First-principles data

Compound  Space group  Case  measured  Theory  Remark  Result
bare (110) face of RuAl  -  C atom (in C8H12Pt; bonded to H, 2 C and Pt) of reacted Pt(MeCp)Me3 (split into C8H12Pt (on Al and Ru), CH3 (on Al and Ru) and H (on Ru)), coverage 1.00 × 10¹⁴ cm⁻²  -  r²SCAN ΔSCF on r²SCAN+rVV10 geometries  not checked against measurements; other products may be lower  core-level C 1s binding-energy shift (relative to C bonded to H, 2 C and Pt in gaseous Pt(MeCp)Me3, 1.41, 1.43 and 2.33 Å from its heavy neighbours, after adding the adsorbate-free surface's work function) -1.50 eV; initial-state part of the C 1s shift (relative to C bonded to H, 2 C and Pt in gaseous Pt(MeCp)Me3, 1.41, 1.43 and 2.33 Å from its heavy neighbours, after adding the adsorbate-free surface's work function) 0.63 eV; final-state (screening) part of the C 1s shift (relative to C bonded to H, 2 C and Pt in gaseous Pt(MeCp)Me3, 1.41, 1.43 and 2.33 Å from its heavy neighbours, after adding the adsorbate-free surface's work function) -2.13 eV
amorphous SiO2 with 4.1 OH per nm²  -  reaction [C2H3O2]* + Ru(EtCp)(NC4H4) → EtCp* + [C2H3O2]Ru(NC4H4) (Ru(EtCp)(NC4H4) = (ethylcyclopentadienyl)(pyrrolyl)ruthenium) at a full inhibitor layer of acetic acid (bound by AcOH + OH* → C2H3O2* + H2O; 3.4 per nm²), less one molecule per cell,, 1.45 nm² cell  -  HSE06-D3(BJ)//r²SCAN+rVV10  not checked against measurements; one patch of a glass that a learned potential made; the slab has a lower form  energy of the adsorbed products relative to the separated reactants 1.56 eV; reaction energy to the fully separated products, referenced to the separated reactants 2.92 eV
a-HfO2 slab with 6.7 surface OH per nm²  -  reaction O-H* + HfCp2Me2 → O-Hf(C5H5)2Me* + CH4 (HfCp2Me2 = bis(cyclopentadienyl)dimethylhafnium) at a full inhibitor layer of butanethiol (bound by BuSH + OH* → C4H9S* + H2O; 3.3 per nm²), less one molecule per cell,, 1.19 nm² of surface per supercell  -  rev-vdW-DF2//r²SCAN+rVV10  not checked against measurements; one patch of a glass that a learned potential made  energy of the adsorbed products relative to the separated reactants -2.44 eV; reaction energy to the fully separated products, referenced to the separated reactants -2.35 eV
Si(001)-(2×1) surface terminated with hydrogen except at the reaction site  -  band of the rock of SiH2 bonded to C and Ge (mixed with the rock of CH3 bonded to Si; one mode per cell) at the reacting site after the step SiH3CH3(g) → SiH2CH3* + H* (at the two atoms of one dimer (bare Ge and bare Ge)), computational cell 2.4 nm² in area  -  rev-vdW-DF2  the product may have lower forms  harmonic frequency 420 cm^-1
iPrOH adsorbed on θ-TaN(0001), with a full layer of NH in the places of the next N  -  molecular adsorption, coverage 1.12 nm⁻²  -  r²SCAN+rVV10  not checked against measurements; an idealized termination  adsorption energy E_ads (negative = exothermic) -0.52 eV
zinc-blende InAs  F-43m  Al on In's site, neutral, 1e20 defects/cm³  -  PBEsol (partly with r²SCAN force constants) + T-matrix and Boltzmann transport  the same calculation in r2SCAN missed its lab check; the host's gap nearly or wholly closes in this functional  lattice thermal conductivity at 300 K with defect scattering from the mass difference only 16.8 W/mK; LTC at 300 K with the defect modelled solely by changes in interatomic force constants 18.7 W/mK
YAl3N4  #8  Sb substituting for Al, chemically ordered alloy, 2a site, 4 N neighbors, mean bond length 1.96 Å  -  G0W0 from r²SCAN + r²SCAN relaxation energies  the host's gap may be too narrow; not converged with the cell's size; not checked against measurements  E(-2/0) - E_VBM 2.93 eV
gas-phase dissociation GeCl3(dmae)⁻ (rearranged) → GeCl2(dmae)⁻ (rearranged) + Cl  -  dmae: 2-dimethylaminoethoxo  -  ωB97M-V//ωB97X-D3(BJ)  not checked against measurements  dissociation energy at 0 K 2.01 eV
atomic H adsorbed on bare anatase TiO2(001)  -  coverage of 0.78 × 10¹⁴ cm⁻²  -  HSE06-D3//r²SCAN+rVV10  not checked against measurements; the program warned about an electronic state; a self-trapped state could be lower; the gap nearly closes, so it's sensitive to the cell and method; the real surface's reconstruction is left out  adsorption energy E_ads (negative = exothermic) -2.62 eV; adsorption energy relative to ½ H2 -0.36 eV
180° polarization domain wall on (10-10) in wurtzite-structure SiC  -  IDB* polarity boundary, zigzag orientation  -  HSE06 on r²SCAN+rVV10 geometries  not checked against measurements; small changes of the gap are unreliable  calculated energy gap (of a single domain, on the supercell's k-mesh) 3.22 eV; calculated energy gap (with the walls, on the supercell's k-mesh) 3.27 eV; valence band maximum relative to that of a single domain 0.01 eV; CBO relative to a single domain 0.05 eV
wurtzite Al0.75Sc0.25N with Mg on 6.25% of the cation sites and compensating vacancies on 2.08% of the N sites  -  stress-free, one quasi-random Al33Sc12Mg3N47 cell, single domain  -  r²SCAN  not checked against measurements  piezoelectric modulus e33 2.35 C/m2; piezoelectric modulus e31 -0.67 C/m2; piezoelectric modulus e15 -0.25 C/m2; substrate-clamped piezoelectric coefficient (e31,f) -1.93 C/m2
freestanding corundum-type Al2O3 (α phase, R-3c) nanosheet with (10-10) faces and a thickness of 12 cation layers  -  reference cell for hkl: 4.8 × 4.8 × 13.0 Å, adsorbate loading per face: 9 H2O per 62 Å²  -  r²SCAN on r²SCAN+rVV10 geometries  not checked against measurements  relative energy (bulk R-3c corundum plus free H2O at 0 K taken as zero) -124.2 meV per cation
H-terminated Ge(100)-(2×1) (one H per dimer atom)  -  etch step (*Ge)GeF3 + HCl(g) → *GeH + GeClF3(g) (HCl breaking the last Ge-Ge back bond; once the site has reacted with 2 HF), simulation box with 1.28 nm² in-plane area  -  rev-vdW-DF2//r²SCAN+rVV10  not checked against measurements  reactant adsorption energy (negative if bound) -0.27 eV; ΔE on going from isolated reactants to isolated products at the preferred site among those tested 0.40 eV
wurtzite Al0.67Sc0.33N doped with 16.7% Ga on the cation sites  -  (0001)-oriented film at 0% biaxial strain, single Al24Sc16Ga8N48 special quasirandom structure  -  r²SCAN+rVV10  -  ECN(N) 3.8; mean bond length around N 1.956 angstrom
Si dangling bond backed by two O and one Si near the SiO2/Si(111) interface  -  1.4 Å into the amorphous SiO2 from interface 1, total charge 0, reaction: Si• + H2 → Si-H + H  -  HISS  one path at one site in one model; the released atom ends up bonded, not free; an end point may not be fully relaxed; more than one step, with one saddle converged; the same calculation in HSE06 missed its lab check  activation energy of the forward reaction 0.64 eV
an isolated pair of neutral In and Sb atoms  -  lowest electronic state found, spin-unrestricted  -  scalar-relativistic r²SCAN  -  ⟨S^2⟩ at 2.4 Å separation 2.01; ⟨S^2⟩ at 2.6 Å separation 2.02
reaction cyclo[C(CH3)CH2CH2CHCH]* → MeCpH* + H* on Ir(211)  -  MeCpH: 1-methylcyclopentadiene  -  optB88-vdW//rev-vdW-DF2  not checked against measurements  reaction energy for separately adsorbed reactants and products -0.73 eV
free pair of neutral chromium and indium atoms  -  lowest-energy state found, with respect to the isolated atoms  -  scalar-relativistic Hartree-Fock  not checked against measurements  interatomic potential at 0.6 Å 1051.6 eV; interatomic potential at 0.7 Å 597.0 eV; interatomic potential at 0.8 Å 362.8 eV; interatomic potential at 0.9 Å 233.3 eV; interatomic potential at 1 Å 156.0 eV; interatomic potential at 1.1 Å 106.9 eV
Cu (copper)  #225  Ag_Cu + H_i defect complex, 4.00 Å pair in a 108-site cell, 1 host atom common to both first shells, H–Cu coordination number 6  -  PBEsol on rescaled r²SCAN geometries  not checked against measurements  Eb (positive if bound) -0.001 eV
TiSi2  Fddd  randomly placed interstitial O atoms, 2.9 per 100 lattice sites, atoms at rest, averaged over directions  -  r²SCAN + Kubo-Greenwood on PBEsol geometries  not checked against measurements; the interstitials may not be on their most stable site; another site could change it twofold or more  ρ_res 55.0 μΩ cm; residual resistivity per unit defect concentration 19 μΩ cm per % of sites
amorphous In-Ga-Zn oxide (In:Ga:Zn = 3:1:1)  -  O atom (bonded to 3 In and 1 Zn; 2.89 Å from the defect) at interstitial H (charge -1; as H on metal; nearest metals Zn at 1.7 Å, In at 1.9 Å, Zn at 2.5 Å, Ga at 3.0 Å and In at 3.1 Å)  -  LAK on r²SCAN geometries  such values missed their lab check; a learned potential made the glass; usually not the lowest form at this charge  ¹⁷O QCC (C_Q) 3.48 MHz
gas-phase dissociative electron attachment e⁻ + AlMe(NMe2)2 → Al(NMe2)2⁻ + CH3  -  -  -  ωB97M-V//ωB97X-D3(BJ)  not checked against measurements  thermochemical threshold at 0 K 2.46 eV
MoO(a) → Mo(a) + O(a) step on a hexagonal MoSi2(10-11) slab terminated by Si  -  -  -  rev-vdW-DF2  this method puts whole depositions too far uphill  reaction energy for separately adsorbed reactants and products 0.44 eV
InGaZnO4 (amorphous, bare surface)  -  C atom (bonded to 3 H and O) of intact adsorbed MeOH, coverage 0.86 × 10¹⁴ cm⁻²  -  r²SCAN on r²SCAN+rVV10 geometries  one small patch, and a learned potential made the glass  Q_Bader of C (ground state) 0.47 e; Q_Bader of C (final state, incl. core-hole charge) -0.61 e; screening electrons gained by the adsorbate with the core hole (Bader count, which overstates charge transfer) 0.13
Ge dangling bond (backed by two Ge and one O) with P in place of the Ge near the interface of HfO2 on Ge(001)  -  bottom interface Ge(001)/HfO2, no. 2, 0.3 Å on the Ge side  -  TASK  one site in one model; one charge is only metastable; the same calculation in HSE06 missed its lab check  trap energy ET − EV for the 0/-1 transition, referenced to the Ge valence band 0.94 eV
the gas-phase reaction ZnEt2 → ZnEt + Et  -  -  -  CCSD(T)//PBE0-D3(BJ)  the same calculation in ωB97M-V missed its lab check  ΔH_diss(298 K) of the bond 290.4 kJ/mol
the third transition state in the aqueous cleavage of the Sn-O bond of Sn(OH)3-OSn(OH)2CH3 (a cluster model of a tin-oxo resist) by HF with H3O⁺  -  3 further explicit waters, etchant at 1 mol/L, its parts already together, a path on which the metal first binds the new group; at this point: Sn-O breaks  -  B3LYP-D4/C-PCM  -  Sn–O distance to the leaving group 3.167 angstrom; unsigned wavenumber of the imaginary mode 101 cm^-1
gaseous IrFCl  -  name: chlorofluoroiridium  -  B2GP-PLYP-D3(BJ)//ωB97X-D3(BJ)  not checked against measurements  VIE 10.20 eV; ionization energy (adiabatic) 10.16 eV; VEA 2.75 eV; adiabatic electron affinity 2.84 eV; anion VDE 2.96 eV
isolated slab with 6 metal-atom layers built from bulk P21/c ZrO2 in the (001) orientation  -  1 O per face in a 27 Å² surface unit cell, each replaced with 2 Cl  -  r²SCAN+rVV10  not checked against measurements  average cation–Cl bond length for surface Cl coordinated to 1 cation 2.40 angstrom; average Bader charge of surface Cl bonded to 1 cation -0.64 e; mean d(M–Cl_2c) at the surface 2.64 angstrom; average Bader charge of 2-fold coordinated surface Cl -0.67 e; mean d(M–O_3c) at the surface 2.11 angstrom; average Bader charge of 3-fold coordinated surface O -1.28 e
the reaction TiH(NH)F* → Ti(NH)F* + H* on N/Ti-terminated TiN(100)  -  -  -  RPBE//rev-vdW-DF2  this method puts whole depositions too far uphill  reaction energy for separately adsorbed reactants and products 1.03 eV
loss of the CH2C(CH)CH2 ligand from Ru(CH2C(CH)CH2)* to the Ru(10-11) surface, leaving Ru*  -  -  -  rev-vdW-DF2  this method missed its lab check; the saddle is mainly another motion than the bond's breaking  Ea from the adsorbed reactant 0.84 eV
epsilon-Ti2N  P42/mnm  -  a = 4.94, c = 3.03 Å (ε, tetragonal)  RPBE  -  cell length a 4.9864 angstrom; lattice parameter c 3.0537 angstrom